{"compound": "OH-terminated α-cristobalite SiO2(101) bearing 4.9 single Si–OH groups per square nanometer", "system": "C atom (in C11H13Hf; bonded to H, 2 C and Hf; one of 10 alike) of the adsorbed product of the step O-H* + HfCp2Me2 → O-Hf(C5H5)2Me* + CH4, coverage 0.61 per nm²", "method": "HSE06 ΔSCF on r²SCAN+rVV10 geometries", "remark": "its lab check passed, but had no case like this; the product may have lower forms", "core-level C 1s binding energy (from the vacuum level of the adsorbate-free surface, calibrated to one measured line) [eV]": 290.25}